Calculated properties

α-cristobalite SiO2(101) with 4.9 single silanols per nm², band of the C-H stretch of CH bonded to two C and Ru (5 modes per cell) at the reacting site after the step O-H* + RuCp2 → O-Ru(C5H5)* + CpH, 1.6 nm² cell by PBEsol (remark: the product may have lower forms) -> average interatomic distance in the bonds that stretch 1.092 Å
hydroxylated monoclinic HfO2(-111), with 2.3 terminal OH and 2.3 bridging OH per nm², band of the O-H stretch of hydrogen-bonded OH bonded to two Hf (one mode per cell) at the reacting site after the step O-H* + SiMe3Cl → O-SiMe3* + HCl, 1.3 nm² cell by rev-vdW-DF2 (remark: the product may have lower forms) -> average interatomic distance in the bonds that stretch 0.994 Å
α-Al₂O₃(0001) (hydroxylated, bridging OH: 15.3 nm⁻²), band of the Al-O stretch of OH bonded to two Al and Hf (mixed with the motion of the slab's own bonds; bend of OH bonded to two Al; the lower in wavenumber of 2 such; one mode per cell) at the reacting site after the step O-H* + O-HfCl3* → (O)2HfCl2* + HCl (earlier: HfCl4 binds at O-H and loses Cl as HCl), lateral cell size 1.4 nm² by r²SCAN+rVV10 (remark: the product may have lower forms) -> average interatomic distance in the bonds that stretch 1.873 Å, longitudinal interatomic force constant (Cartesian IFC) of the bond 6.7 eV/Å²
Cl-terminated Si(001)-(2×1), band of the Si-Cl stretch of Cl bonded to Si (one mode per cell) at the reacting site before the step SiCl2(g) + Cl* → SiCl3* (at a surface Si atom), lateral cell size 2.4 nm² by rev-vdW-DF2 -> average interatomic distance in the bonds that stretch 2.074 Å